First-principles data

| compound | system | functional | remark | effective coordination number in cation layer 1, counted from the positively polarized surface | effective coordination number in cation layer 2, counted from the positively polarized surface | effective coordination number in cation layer 3, counted from the positively polarized surface | effective coordination number in cation layer 4, counted from the positively polarized surface | effective coordination number in cation layer 5, counted from the positively polarized surface | effective coordination number in cation layer 6, counted from the positively polarized surface |
|---|---|---|---|---|---|---|---|---|---|
| unsupported 8-cation-layer (101) slab cleaved from ferroelectric o-ZrO₂ (Pca21) | polar axis c, with 1 × (O added as a peroxide) on each face per 37 Å² cell | r2SCAN+rVV10 | not checked against measurements; it may have no barrier to the lower form; only metastable | 5.3 | 6.1 | 6.4 | 6.2 | 6.2 | 6.3 |